Simulation summary

Within PBE0-D3(BJ)/SMD//B3LYP-D4, Ga–N bond breaking in Ga(OH)F(H<sub>2</sub>O)-NHGa(OH)<sub>2</sub>(H<sub>2</sub>O) (GaN model cluster) by H<sub>2</sub>O<sub>2</sub>(aq) with its O–O bond retained (3 further explicit waters, etchant at 1 mol/L, a path on which the metal first binds the new group) (remark: this method missed its lab check; the metal has fewer neighbors than in many solids, so may react far more easily than its film; the metal may hold too few waters; ωB97M-V's barriers on metals are below measured ones; forms with a further bridge, which can be much lower, were left out) is found to have a Gibbs energy barrier at 25 °C (largest rise from the reactants or any minimum reached first) of 75.0 kJ/mol and a log10 of the Eyring rate per bond in s⁻¹ (25 °C, 1 mol/L of etchant) of -0.3. Within LC-ωPBE-D3(BJ)/SMD//B3LYP-D4, the aqueous cleavage of the Si-N bond of Si(SiH3)2(NH2)-NHSiH3 (a cluster model of silicon-rich nitride) by HF (3 further explicit waters, etchant at 1 mol/L, an alternative to the lowest path found, associative path) (remark: this method missed its lab check; rough, as a constrained structure stands in for a saddle; ωB97M-V's Si-N barriers are far below those from measured etch rates) is found to have a Gibbs energy barrier at 25 °C (largest rise from the reactants or any minimum reached first) of 74.4 kJ/mol. Within ωB97M-V/C-PCM//B3LYP-D4, the H<sub>3</sub>PO<sub>4</sub>-promoted aqueous hydrolysis of the Si-Si bond of SiH<sub>2</sub>F-SiH<sub>3</sub> (Si cluster model) (3 further explicit waters, etchant at 1 mol/L, associative path) (remark: this method missed its lab check; the vibrations don't confirm a saddle) is found to have a Gibbs energy barrier at 25 °C (largest rise from the reactants or any minimum reached first) of 111.9 kJ/mol and a log10 of the Eyring rate per bond in s⁻¹ (25 °C, 1 mol/L of etchant) of -6.8. Within r2SCAN-D4/SMD//B3LYP-D4, the aqueous cleavage of the Ga-O bond of Ga(OH)2(H2O)-OSi(OH)3 (a cluster model of a silicate of Ga) by H2O2 (keeping its O-O bond) (3 further explicit waters, etchant at 1 mol/L, a path on which the metal first binds the new group) (remark: this method missed its lab check; the metal has fewer neighbors than in many solids, so may react far more easily than its film; the metal may hold too few waters; ωB97M-V's barriers on metals are below measured ones; forms with a further bridge, which can be much lower, were left out) is found to have a Gibbs energy barrier at 25 °C (largest rise from the reactants or any minimum reached first) of 45.6 kJ/mol and a log10 of the Eyring rate per bond in s⁻¹ (25 °C, 1 mol/L of etchant) of 4.8. Al-O bond breaking by H<sub>2</sub>O<sub>2</sub>(aq), without O-O scission, in Al<sub>2</sub>O<sub>3</sub> modeled as an Al(OH)<sub>2</sub>(H<sub>2</sub>O)-OAl(OH)<sub>2</sub>(H<sub>2</sub>O) cluster (3 further explicit waters, etchant at 1 mol/L, a path on which the metal first binds the new group) was studied in ωB97M-V/C-PCM//B3LYP-D4 (remark: this method missed its lab check; the metal has fewer neighbors than in many solids, so may react far more easily than its film; the metal may hold too few waters; ωB97M-V's barriers on metals are below measured ones; forms with a further bridge, which can be much lower, were left out), where its Gibbs energy barrier at 25 °C (largest rise from the reactants or any minimum reached first) equals 53.3 kJ/mol and its log10 of the Eyring rate per bond in s⁻¹ (25 °C, 1 mol/L of etchant) equals 3.4. the aqueous cleavage of the In-N bond of In(OH)2(H2O)-NHIn(OH)2(H2O) (a cluster model of InN) by HF2⁻ (3 further explicit waters, etchant at 1 mol/L, a path on which the metal first binds the new group) was studied in ωB97M-V/SMD//B3LYP-D4 (remark: this method missed its lab check; the metal has fewer neighbors than in many solids, so may react far more easily than its film; the metal may hold too few waters; ωB97M-V's barriers on metals are below measured ones; forms with a further bridge, which can be much lower, were left out), where its Gibbs energy barrier at 25 °C (largest rise from the reactants or any minimum reached first) equals 60.6 kJ/mol and its log10 of the Eyring rate per bond in s⁻¹ (25 °C, 1 mol/L of etchant) equals 2.2. Within PBE0-D3(BJ)/SMD//B3LYP-D4, water attack on cluster-modeled SiO<sub>2</sub> (Si(OH)F<sub>2</sub>-OSiH<sub>3</sub>) with Si-O bond rupture in aqueous solution (no further explicit waters, etchant at 1 mol/L, an alternative to the lowest path found, associative path) (remark: this method missed its lab check; the vibrations don't confirm a saddle) is found to have a Gibbs energy barrier at 25 °C (largest rise from the reactants or any minimum reached first) of 118.9 kJ/mol. the aqueous cleavage of the Si-O bond of Si(NH2)(OH)2-OSiH3 (a cluster model of silicon oxynitride) by water (helped by NH3) (3 further explicit waters, etchant at 1 mol/L, associative path) was studied in PBE0-D3(BJ)/SMD//B3LYP-D4 (remark: this method missed its lab check; probably overstates the barrier, as another protonated group would leave first), where its Gibbs energy barrier at 25 °C (largest rise from the reactants or any minimum reached first, even off the path) equals 55.7 kJ/mol and its log10 of the Eyring rate per bond in s⁻¹ (25 °C, 1 mol/L of etchant) equals 3.0. the oxidation of the Si–H bond in the silicon cluster model SiH(SiH<sub>3</sub>)<sub>2</sub>–H by HO<sub>2</sub>⁻ in aqueous solution (6 further explicit waters, etchant at 1 mol/L, multistep oxidation) was studied in ωB97M-V/SMD//B3LYP-D4 (remark: this method missed its lab check), where its Gibbs energy barrier at 25 °C (largest rise from the reactants or any minimum reached first) equals 87.7 kJ/mol, its log10 of the Eyring rate per bond in s⁻¹ (25 °C, 1 mol/L of etchant) equals -2.6 and its log10 of the second-order Eyring rate constant per bond in L mol⁻¹ s⁻¹ (25 °C, dilute limit) equals -2.6. the aqueous cleavage of the B-O bond of BF<sub>2</sub>-OSi(OH)<sub>3</sub> (a cluster model of borosilicate glass) by OH⁻ with N(CH<sub>3</sub>)<sub>4</sub>⁺ (3 further explicit waters, etchant at 1 mol/L, its parts already together, associative path) was studied in ωB97M-V/SMD//B3LYP-D4 (remark: this method missed its lab check), where its Gibbs energy barrier at 25 °C (largest rise from the reactants or any minimum reached first) equals 101.9 kJ/mol and its log10 of the Eyring rate per bond in s⁻¹ (25 °C, 1 mol/L of preassociated etchant) equals -5.1. breaking of the Hf–O bond of cluster Hf(OH)<sub>3</sub>–OY(OH)<sub>2</sub>(H<sub>2</sub>O) (model of doped or mixed HfO<sub>2</sub>) by OH⁻ ions in water (3 further explicit waters, etchant at 1 mol/L, hydrolysis) was studied in ωB97M-V/SMD//B3LYP-D4 (remark: this method missed its lab check; the metal has fewer neighbors than in many solids, so may react far more easily than its film; the metal may hold too few waters; ωB97M-V's barriers on metals are below measured ones; forms with a further bridge, which can be much lower, were left out), where its Gibbs energy barrier at 25 °C (largest rise from the reactants or any minimum reached first) equals 64.5 kJ/mol and its log10 of the Eyring rate per bond in s⁻¹ (25 °C, 1 mol/L of etchant) equals 1.5. the Ge–O bond-breaking reaction in acid hydrolysis of SiGe oxide with H<sub>3</sub>O⁺(aq), modeled by the GeF<sub>3</sub>-OSiH<sub>3</sub> cluster (3 further explicit waters, etchant at 1 mol/L, an alternative to the lowest path found, associative path) was studied in ωB97M-V/SMD//B3LYP-D4 (remark: this method missed its lab check; rough, as a constrained structure stands in for a saddle; the vibrations don't confirm a saddle), where its Gibbs energy barrier at 25 °C (largest rise from the reactants or any minimum reached first) equals 51.1 kJ/mol. Within ωB97M-V/C-PCM//B3LYP-D4, Ge-Si bond oxidation by H<sub>2</sub>O<sub>2</sub> + NH<sub>3</sub> in water (SiGe, cluster model GeH<sub>3</sub>-SiH<sub>3</sub>) (3 further explicit waters, etchant at 1 mol/L, its parts already together, multistep oxidation) (remark: this method missed its lab check; ωB97M-V's barriers for Ge and SiGe are far above those from measured etch rates) is found to have a Gibbs energy barrier at 25 °C (largest rise from the reactants or any minimum reached first) of 83.9 kJ/mol and a log10 of the Eyring rate per bond in s⁻¹ (25 °C, 1 mol/L of preassociated etchant) of -1.9. Ge–Ge bond oxidation in Ge(OH)F<sub>2</sub>-GeH<sub>3</sub> (a germanium cluster model) by H<sub>2</sub>O<sub>2</sub> in aqueous solution (3 further explicit waters, etchant at 1 mol/L, multistep oxidation) was studied in LC-ωPBE-D3(BJ)/SMD//B3LYP-D4 (remark: this method missed its lab check; B3LYP-D4 and ωB97M-V disagree, so the saddle may be misplaced; a lower path may exist; ωB97M-V's barriers for Ge and SiGe are far above those from measured etch rates), where its Gibbs energy barrier at 25 °C (largest rise from the reactants or any minimum reached first) equals 144.2 kJ/mol and its log10 of the Eyring rate per bond in s⁻¹ (25 °C, 1 mol/L of etchant) equals -12.5. Within PBE0-D3(BJ)/SMD//B3LYP-D4, aqueous H<sub>2</sub>O<sub>2</sub>/F⁻ oxidation of the Ge-Si bond in a Ge(OH)<sub>3</sub>-SiH<sub>3</sub> cluster representing SiGe (3 further explicit waters, etchant at 1 mol/L, its parts already together, multistep oxidation) (remark: this method missed its lab check; B3LYP-D4 and ωB97M-V disagree, so the saddle may be misplaced; ωB97M-V's barriers for Ge and SiGe are far above those from measured etch rates) is found to have a Gibbs energy barrier at 25 °C (largest rise from the reactants or any minimum reached first) of 72.7 kJ/mol and a log10 of the Eyring rate per bond in s⁻¹ (25 °C, 1 mol/L of preassociated etchant) of 0.1. Within ωB97M-V/C-PCM//B3LYP-D4, the aqueous oxidation of the Si-As bond of SiH2(OH)-AsH2 (a cluster model of arsenic-doped silicon) by ClO⁻ (3 further explicit waters, etchant at 1 mol/L, an alternative to the lowest path found, multistep oxidation) (remark: this method missed its lab check; only the oxidant's O transfer was searched, and its Cl transfer may be much faster) is found to have a Gibbs energy barrier at 25 °C (largest rise from the reactants or any minimum reached first) of 42.8 kJ/mol.